Computed values

formula  theory  remark  result
amorphous germanium-antimony-tellurium-selenium (23 at.% Ge, 18 at.% Sb, 48 at.% Te and 11 at.% Se)  r2SCAN+rVV10  a learned potential made the glass; this method failed its lab check; its conductivities tend to be low  Allen-Feldman thermal conductivity (600 K) 0.146 W/(m K)
a-Si19.2B8.4P6.1O66.3  r2SCAN+rVV10  a learned potential made the glass  mean Born charge (B) 2.35 e; mean Born charge (O) -1.56 e; mean Born charge (P) 3.43 e; mean Born charge (Si) 3.30 e
amorphous Si23Sb21Ag5Te51  r2SCAN+rVV10  a learned potential made the glass; its conductivities tend to be high  Cahill-Pohl minimum thermal conductivity at 300 K 0.27 W/(m K); Cahill-Pohl minimum thermal conductivity at high temperature 0.27 W/(m K); longitudinal speed of sound 2.39 km/s; transverse speed of sound 1.30 km/s
amorphous germanium-selenium-sulfur (28 at.% Ge, 62 at.% Se and 10 at.% S)  r2SCAN+rVV10  a learned potential made the glass; its conductivities tend to be high  Cahill-Pohl minimum thermal conductivity at 300 K 0.25 W/(m K); Cahill-Pohl minimum thermal conductivity at high temperature 0.25 W/(m K); longitudinal speed of sound 2.11 km/s; transverse speed of sound 1.15 km/s